With DFT-r2SCAN, we obtain for SrHfO₃ (strontium hafnate) (Cmcm) (remark: has imaginary modes) a most negative vibrational frequency of the lattice of -77 1/cm and a maximum phonon frequency of 824 1/cm.
Calculations on BaCrF₆ (C2/m) with r²SCAN+U (remark: has imaginary modes) yield a most negative vibrational frequency of the lattice of -33 1/cm, a maximum phonon frequency of 703 1/cm and a highest Γ-point LO phonon wavenumber of 694 1/cm.
Calculations on Pb₅Zr₄TiO₁₅ (PZT 80/20) (Cm) with DFT-r2SCAN (remark: has imaginary modes) yield a most negative vibrational frequency of the lattice of -53 1/cm, a maximum phonon frequency of 801 1/cm and a highest Γ-point LO phonon wavenumber of 741 1/cm.
Calculations on Nd4Ni3O8 (I4/mmm) with r²SCAN+U (remark: has imaginary modes) yield a most negative vibrational frequency of the lattice of -81 1/cm, a maximum phonon frequency of 633 1/cm and a highest Γ-point LO phonon wavenumber of 608 1/cm.
With r²SCAN+U, we obtain for GdMoO4 (I41/amd) (remark: has imaginary modes) a most negative vibrational frequency of the lattice of -327 1/cm and a maximum phonon frequency of 895 1/cm.
Calculations on Sr₂ZnWO₆ (strontium zinc tungstate) (Fm-3m) with DFT-r2SCAN (remark: has imaginary modes) yield a most negative vibrational frequency of the lattice of -133 1/cm and a maximum phonon frequency of 873 1/cm.
With DFT-r2SCAN, we obtain for Ca2SiO4 (P21/m) (remark: has imaginary modes) a most negative vibrational frequency of the lattice of -74 1/cm, a maximum phonon frequency of 1025 1/cm and a highest Γ-point LO phonon wavenumber of 1025 1/cm.
Calculations on benitoite-type BaTiGe₃O₉ with DFT-r2SCAN (remark: has imaginary modes) yield a most negative vibrational frequency of the lattice of -29 1/cm and a maximum phonon frequency of 934 1/cm.
Calculations on cubic hafnium pyrophosphate (Pa-3) with DFT-r2SCAN (remark: has imaginary modes) yield a most negative vibrational frequency of the lattice of -84 1/cm and a maximum phonon frequency of 1297 1/cm.
With r²SCAN+rVV10, we obtain for Os(NH₃)₄(NO)Cl₃ (I4mm) (remark: has imaginary modes) a most negative vibrational frequency of the lattice of -135 1/cm, a maximum phonon frequency of 3522 1/cm and a highest Γ-point LO phonon wavenumber of 3521 1/cm.
Calculations on BiGaGeO₅ (C2/c) with DFT-r2SCAN (remark: has imaginary modes) yield a most negative vibrational frequency of the lattice of -45 1/cm, a maximum phonon frequency of 813 1/cm and a highest Γ-point LO phonon wavenumber of 808 1/cm.
Calculations on LuTa₃O₉ (P2₁/m) with DFT-r2SCAN (remark: has imaginary modes) yield a most negative vibrational frequency of the lattice of -28 1/cm and a maximum phonon frequency of 961 1/cm.
Calculations on La₂Hf₂O₇ (lanthanum hafnate) (Cmc2₁) with DFT-r2SCAN (remark: has imaginary modes) yield a most negative vibrational frequency of the lattice of -99 1/cm, a maximum phonon frequency of 827 1/cm and a highest Γ-point LO phonon wavenumber of 786 1/cm.
With r²SCAN+rVV10, we obtain for CaZrSe₃ (calcium zirconium selenide) (P6₃/mmc) (remark: has imaginary modes) a most negative vibrational frequency of the lattice of -99 1/cm.
Calculations on InNbO₄ (indium niobate) (Cmmm) with DFT-r2SCAN (remark: has imaginary modes) yield a most negative vibrational frequency of the lattice of -130 1/cm, a maximum phonon frequency of 826 1/cm and a highest Γ-point LO phonon wavenumber of 823 1/cm.
With r²SCAN+U, we obtain for RbZnMoF₆ (Imma) (remark: has imaginary modes) a most negative vibrational frequency of the lattice of -17 1/cm, a maximum phonon frequency of 597 1/cm and a highest Γ-point LO phonon wavenumber of 567 1/cm.